formula & symmetry & system & measured & theory & remark & result \\
\hline
cubic Cr2ZnTe4 & Fd-3m & neutral zinc antisite on the chromium site, 28 atoms per supercell, pure elements as reference & - & vdW-DF2 & doubtful: it includes the strain energy of another functional's geometry & defect formation enthalpy ΔHf 0.5 eV \\
monoclinic Zn5Mg3Se4Te4 & Pm & neutral vacant tellurium site (site 1 of 4), 32 atoms per supercell, pure elements as reference & - & PBEsol & - & defect formation enthalpy ΔHf 2.9 eV \\
triclinic Tl4HgS2(100) surface & P-1 & 3.9 Å thick layer & - & HISS+SOC & - & electron affinity 3.2 eV \\
hcp Al & - & niobium substitutional, Nb doping level: 2.08% & - & HSE06 & doubtful: the k-mesh, or the interpolation on it, may be too coarse & electronic density of states near the Fermi level (within about 0.4 eV) 0.345 states/eV per atom \\
orthorhombic Pt2Pd4Ge3 & Amm2 & - & - & r²SCAN & doubtful: the cell and its end members may not have kept one structure & Pt2Ge–Pd2Ge mixing energy (P-62m endmembers as reference) -41.46 meV/atom \\
GaZnTi & - & (11-20) surface slab, around 8 angstroms thick, outermost gallium swapped out for lead & - & r²SCAN & - & calculated Eg 0.0 eV \\
Ag2GeS2Se & Cmc21 & - & - & HSE06 & - & ΔHf -0.3 eV/atom \\
monoclinic BiSe2 & C2/m & two-dimensional (2D) nanosheet, 3 ML & - & TASK & - & ionization energy 5.0 eV \\
TiCoPtGa & R3m & neutral Ga vacancy, 32-atom cell & - & PBEsol & - & electronic density of states near the Fermi level (within about 0.4 eV) 0.677 states/eV per atom; spin polarization P close to the Fermi level -3.53 %; total spin magnetic moment of the cell 1.741 μB; largest on-site spin moment 1.236 μB \\
Mg2TiIn3S8 & R-3m & - & - & PBEsol & - & electronic density of states near the Fermi level (within about 0.4 eV) 0.274 states/eV per atom; spin polarization P close to the Fermi level 69.15 %; largest on-site spin moment 0.689 μB \\
monoclinic Cu4Y4K2Se9 & C2/m & neutral vacant selenium site (site 2 of 5), 38 atoms per supercell, pure elements as reference & - & PBEsol & doubtful: it relaxed to a cell whose proportions differ from the given one's by over 8% & defect formation enthalpy ΔHf 3.4 eV \\
CaNi5 & P6/mmm & - & a = 4.95, c = 3.936 Å (CaCu5 type) & r²SCAN & - & unit cell dimension a 4.884 Å; lattice parameter c 3.888 Å \\
rhombohedral AuK3Se2 & R-3c & neutral vacant gold site, 24-site supercell & - & r²SCAN & doubtful: two programs disagree under PBEsol & largest on-site spin moment 0.412 μB \\
B2 UAs(110) surface & - & 14.6 Å thick layer & - & HSEsol & - & electronic density of states near the Fermi level (within about 0.2 eV) 0.362 states/eV per atom; spin polarization P close to the Fermi level 57.91 % \\
monoclinic BiTeO4 & Cc & neutral bismuth antisite on the tellurium site (6-fold site), 24-site supercell & - & PBEsol & - & calculated largest energy gap near the Fermi level 1.289 eV; calculated energy gap between occupied and unoccupied states 0.000 eV \\
orthorhombic La2TeS2 & Fddd & - & - & r²SCAN & - & V/N 35 Å³ per atom \\
orthorhombic KCsSb3 & Fmmm & neutral antimony interstitial, 30 atoms per supercell, pure elements as reference & - & GAM & - & defect formation enthalpy ΔHf 0.8 eV \\
tetragonal InZnAg5 & P4/mmm & indium-site magnesium, 1 out of 4 & - & BEEF-vdW & doubtful: it includes the strain energy of another functional's geometry & substitutional energy -0.5 eV \\
Nb8Ir & I4/mmm & (100) surface, 4.8 Å film & - & MS1 & - & electronic density of states near the Fermi level (within about 0.2 eV) 1.053 states/eV per atom \\
monoclinic ZrCl2I2 & P2/c & chlorine-site sulfur, 1 out of 12 & - & r2SCAN+rVV10 & doubtful: it includes the strain energy of another functional's geometry & substitutional energy 2.1 eV \\
CoTeMoO6 & - & neutral vacant cobalt site in a sheet, 36-site supercell & - & HISS & not the ground state; doubtful & electron affinity 7.0 eV \\
tetragonal Pt2NbMg(110) surface & P4/mmm & 10.1 Å thick layer & - & PBEsol & - & electronic density of states near the Fermi level (within about 0.2 eV) 0.606 states/eV per atom \\
monoclinic ZrAg2Rb2S2Se2 & C2 & zirconium-site titanium, 1 out of 4 & - & PET-OMat-S+D3(BJ) (machine-learned potential) & - & substitutional energy 0.5 eV \\
ZrIBr & Cm & - & - & r2SCAN+D3(BJ) & - & bulk modulus K 25 GPa \\
monoclinic Cd2MgCaBa2P2As2 & Cm & - & - & HSEsol & doubtful: it includes the strain energy of another functional's geometry & BaCaCdPAs–BaMgCdPAs mixing energy (Cmc21 endmembers as reference) -2.404 meV/atom \\
Ba4Ca5 & I4/mmm & Y substituting for Ba, 1 in 12 & - & r2SCAN+SOC & - & electronic density of states near the Fermi level (within about 0.4 eV) 1.474 states/eV per atom \\
tetragonal InPd14Mg & P4/mmm & neutral vacant palladium site (site 1 of 5), 32 atoms per supercell, pure elements as reference & - & HSE06 & doubtful: it includes the strain energy of another functional's geometry & defect formation enthalpy ΔHf 1.5 eV \\
tetragonal FeTaZr2(110) surface & P4mm & 10.9 Å thick layer & - & LDA & - & net magnetization 0.1 μB per atom \\
W2Rh3Co3 & P-6m2 & - & - & BEEF-vdW & - & electronic density of states near the Fermi level (within about 0.4 eV) 0.726 states/eV per atom; spin polarization P close to the Fermi level -8.19 %; largest on-site spin moment 0.642 μB \\
tetragonal In5NiMg & P4/mmm & magnesium-site calcium, 1 out of 4 & - & r²SCAN & - & electronic density of states near the Fermi level (within about 0.4 eV) 0.401 states/eV per atom \\
monoclinic CoCNO2H5Cl2 & C2/c & neutral vacant cobalt site, 48-site supercell & - & LDA & doubtful: the moment doesn't fit the electron count, so bands are partly filled on this k-mesh & total spin magnetic moment of the cell 10.85 μB; largest on-site spin moment 2.660 μB \\
tetragonal Cu2CaSrF8 & I-4 & neutral interstitial lithium atom, 24-site supercell & - & r²SCAN & - & maximum change in position of a host atom 0.680 Å \\